Relaxed structures from a DFT study of Pd on Mg's site in MgO (Fm-3m)

They can include metastable forms, forms that only their symmetry keeps from distorting, and reference structures, such as a clean host or a free molecule. Many lattices were held, and may come from another functional. Learned potentials proposed many of the starting structures, and made any amorphous part.

A supercell with the defect (79 Mg, 80 O and 1 Pd atoms, charge +2), relaxed in r2SCAN:
160
Lattice="4.2038 8.4076 -8.4076 8.4076 8.4076 4.2038 8.4076 -8.4076 4.2038" pbc="T T T"
Mg 4.204 6.269 -6.27
O 6.292 6.318 -6.319
Mg 6.34 8.408 -6.272
O 8.415 2.087 -4.204
Mg 10.474 2.138 -4.204
O 2.102 4.204 -4.204
Mg 4.202 4.198 -4.197
O 6.301 4.205 -4.207
Mg 8.401 4.209 -4.205
O 10.526 4.196 -4.205
O 4.204 6.321 -4.211
Mg 6.308 6.301 -4.199
O 8.405 6.306 -4.211
Mg 10.506 6.315 -4.206
O 6.287 8.408 -4.215
Mg 8.412 8.408 -4.205
O 10.505 8.408 -4.21
O 8.405 10.509 -4.211
Mg 10.506 10.5 -4.206
O 10.525 12.619 -4.205
O 12.611 0 -2.173
Mg 6.306 0 -2.102
O 8.419 0 -2.12
Mg 10.475 0 -2.068
O 2.088 2.09 -2.088
Mg 4.209 2.106 -2.104
O 6.306 2.1 -2.102
Mg 8.403 2.106 -2.1
O 10.523 2.09 -2.115
Mg 12.611 2.138 -2.067
O 14.7 2.09 -2.116
O 4.201 4.203 -2.097
Mg 6.306 4.204 -2.102
O 8.411 4.203 -2.106
Mg 10.506 4.211 -2.1
O 12.61 4.196 -2.118
Mg 14.715 4.211 -2.098
O 6.306 6.307 -2.102
Mg 8.407 6.301 -2.112
O 10.507 6.306 -2.104
Mg 12.609 6.315 -2.098
O 14.711 6.306 -2.099
Mg 16.809 6.302 -2.104
Mg 6.306 8.408 -2.102
O 8.404 8.408 -2.118
Mg 10.512 8.408 -2.113
O 12.605 8.408 -2.098
Mg 14.702 8.408 -2.105
O 16.824 8.408 -2.083
Mg 8.407 10.514 -2.112
O 10.507 10.509 -2.104
Mg 12.609 10.5 -2.098
O 14.711 10.509 -2.099
Mg 16.809 10.513 -2.104
Mg 10.506 12.604 -2.1
O 12.61 12.619 -2.118
Mg 14.715 12.604 -2.098
Mg 8.409 8.408 -0.072
Mg 6.316 -2.106 0
O 8.415 -2.101 -0.003
Mg 10.507 -2.105 0.006
Pd 0 0 0
O 2.03 0 0
Mg 4.276 0 0.001
O 6.321 0 -0.003
Mg 8.408 0 0.005
O 10.529 0 -0.009
Mg 2.137 2.138 0
O 4.196 2.087 0
Mg 6.316 2.106 0
O 8.415 2.101 -0.003
Mg 10.507 2.105 0.007
O 12.611 2.087 -0.008
Mg 14.715 2.106 0.005
Mg 4.21 4.209 0.002
O 6.31 4.205 0.003
Mg 8.409 4.198 -0.007
O 10.509 4.204 0
Mg 12.61 4.209 0.006
O 14.709 4.203 -0.003
Mg 16.809 4.198 -0.002
Mg 6.304 6.301 -0.005
O 8.408 6.321 0.008
Mg 10.512 6.302 -0.006
O 12.604 6.306 0.003
Mg 14.703 6.301 0
O 16.823 6.321 0
Mg 18.882 6.269 0
O 10.49 8.408 0.009
Mg 12.611 8.408 -0.005
O 14.698 8.408 0.003
Mg 16.743 8.408 -0.001
O 18.988 8.407 0
Mg 10.512 10.513 -0.006
O 12.604 10.509 0.003
Mg 14.703 10.514 0
Mg 12.61 0 0.072
O 4.204 -4.204 2.102
Mg 6.304 -4.197 2.098
O 8.409 -4.211 2.118
Mg 10.513 -4.197 2.1
Mg 4.21 -2.105 2.104
O 6.308 -2.102 2.099
Mg 8.41 -2.092 2.098
O 10.512 -2.102 2.104
Mg 12.612 -2.106 2.112
O 4.195 0 2.083
Mg 6.317 0 2.105
O 8.414 0 2.098
Mg 10.507 0 2.113
O 12.615 0 2.117
Mg 4.21 2.105 2.104
O 6.308 2.102 2.099
Mg 8.41 2.092 2.098
O 10.512 2.102 2.104
Mg 12.612 2.106 2.112
O 14.713 2.1 2.102
O 4.204 4.204 2.102
Mg 6.304 4.197 2.098
O 8.409 4.211 2.118
Mg 10.513 4.197 2.1
O 12.608 4.205 2.106
Mg 14.713 4.204 2.102
O 16.818 4.205 2.097
O 6.319 6.318 2.116
Mg 8.408 6.269 2.066
O 10.496 6.318 2.115
Mg 12.616 6.301 2.1
O 14.713 6.307 2.102
Mg 16.81 6.301 2.104
O 18.931 6.318 2.088
Mg 10.544 8.408 2.067
O 12.6 8.408 2.12
O 8.408 8.407 2.174
O 8.407 -6.377 4.204
O 10.494 -4.211 4.205
Mg 8.408 -4.129 4.204
O 8.408 -2.09 4.204
Mg 10.513 -2.092 4.206
O 12.614 -2.101 4.211
Mg 8.408 0 4.204
O 10.514 0 4.21
Mg 12.606 0 4.204
O 14.732 0 4.215
O 8.408 2.09 4.204
Mg 10.513 2.093 4.206
O 12.614 2.101 4.211
Mg 14.711 2.106 4.199
O 16.815 2.087 4.211
Mg 8.408 4.13 4.204
O 10.493 4.211 4.205
Mg 12.618 4.198 4.205
O 14.718 4.203 4.207
Mg 16.817 4.209 4.197
Mg 10.545 6.269 4.204
O 12.604 6.321 4.204
O 8.408 6.376 4.204
Mg 14.679 0 6.272
O 14.727 2.09 6.319
Mg 16.815 2.138 6.27
